With HSE06, we obtain for the (100) Pt₅Al surface in C2/m (11.5 Å film) a computed energy gap of 0.00 eV.
With r²SCAN, we obtain for titanium-site cadmium (Cd_Ti) in C54-TiSi₂ (1 in 12) a substitutional energy of 4.34 eV.
Calculations on zinc-site indium (In_Zn) (site 1 of 3) in ordered Mg₀.₄Zn₀.₆Se₀.₄Te₀.₆ in Cm (1 in 9) with r2SCAN+D3(BJ)-ATM (remark: doubtful: the moment doesn't fit the electron count, so bands are partly filled on this k-mesh) yield a computed width of the largest electronic gap close to E_F of 1.053 eV and a computed energy of the lowest unoccupied state relative to the highest occupied state of 0.000 eV.
Calculations on a neutral Mo-on-V antisite (next to 2 S and 4 Se) in MoVS3Se in Pmm2 (24-atom cell, from the pure elements) with PET-OMat-S (machine-learned potential) (remark: doubtful: it includes the strain energy of another functional's geometry) yield a formation enthalpy of -0.05 eV.
Calculations on Fe₂NiAs in I4/mmm with r2SCAN+SOC yield a magnetic moment of 1.49 μB/atom.
With EAM (force field), we obtain for AgCu₄Al₃ in P3m1 a C44 of 26.13 GPa, a Hill-averaged Poisson ratio of 0.372, a longitudinal wave speed c_L in a polycrystal of 4.684 km s⁻¹, a transverse wave speed c_T in a polycrystalline solid of 2.115 km s⁻¹ and a Debye characteristic temperature from elastic data of 290.6 K.
Calculations on the (100) surface of Mg3PdCu in Cmcm (8.9 Å film) with MS-PBEl yield a work function of 3.87 eV.
With r2SCAN+rVV10, we obtain for the (010) Ti₆RuCu₅ surface in Cmm2 (13.1 Å film) a density of states N(E) averaged over approximately E_F ± 0.2 eV of 0.782 states/eV per atom.
Calculations on the (110) surface of AgIn4 in I4/m (9.8 Å film) with PBEsol (remark: doubtful: the k-mesh, or the interpolation on it, may be too coarse) yield a density of states N(E) averaged over approximately E_F ± 0.2 eV of 0.459 states/eV per atom.
Calculations on V₆Cr₃MoAl₂ in I4mm with PBEsol yield a formation enthalpy of -0.11 eV atom⁻¹.
With PBEsol, we obtain for the (0001) Ag₃Sn surface in P6₃/mmc (9.5 Å film) a surface energy σ of 0.74 J m⁻².
With HSE06, we obtain for the (11-20) KZnP surface in P-6m2 (12.1 Å film) a computed E_g^dir of 1.859 eV.
Calculations on the (010) Ba₃Mg₂As₄ surface in C2/m (4.5 Å film) with PBEsol yield a computed energy gap of 0.57 eV.
With r²SCAN, we obtain for the (010) surface of Hf5Ga in Cmmm (6.5 Å film) a mean nearest-neighbor separation of 2.994 Å, a slab thickness d between the centres of the outermost atoms of 4.148 Å and a minimum interatomic distance of 2.994 Å.
Calculations on phosphorus-site nitrogen (N_P) (next to 1 Al and 3 Ga) in ordered Ga₀.₈Al₀.₂P₀.₄Sb₀.₆ in Cm (1 in 6) with MACE-MPA-0 (machine-learned potential) yield a substitutional energy of 1.35 eV.
Calculations on the (110) surface of half-Heusler TiIrAs in F-43m (4.2 Å film) with PBEsol yield a surface energy σ of 1.92 J m⁻².
Calculations on magnesium-site tellurium (Te_Mg) (4-fold site) in Mg₂SiO₄ in Cmc2₁ (1 in 20) with MACE-MPA-0 (machine-learned potential) yield a substitutional energy of 8.25 eV.
With vdW-DF-cx, we obtain for BaCa3La2N4 in Pm (remark: doubtful: it includes the strain energy of another functional's geometry) a formation enthalpy of -1.24 eV atom⁻¹.
With HSE06, we obtain for the (110) surface of W in Pm-3n (8.0 Å film) a density of states N(E) averaged over approximately E_F ± 0.2 eV of 0.779 states/eV per atom.
Calculations on Sc₂Te₃ in R-3 with vdW-DF-cx yield a computed E_g^dir of 0.405 eV.
With HISS, we obtain for the (110) TaNbMoMn surface in P4mm (11.0 Å film) (remark: doubtful: the cells may be in different spin or electronic states, so their differences needn't come from the stated change) a work function of 4.72 eV.
Calculations on the (100) surface of Sr2CdSb2 in Cmc21 (9.5 Å film) with HISS yield a computed energy gap of 1.18 eV.
With r2SCAN+D3(BJ), we obtain for a sheet of Zr3VTe8 in R-3m (1 layer) an energy of cleavage of 0.35 J m⁻².
With HLE16, we obtain for tin-site thallium (Tl_Sn) (site 1 of 4) in Mg₃Sn₅O₈ in P4mm (1 in 10) a computed width of the largest electronic gap close to E_F of 1.983 eV and a computed energy of the lowest unoccupied state relative to the highest occupied state of 0.000 eV.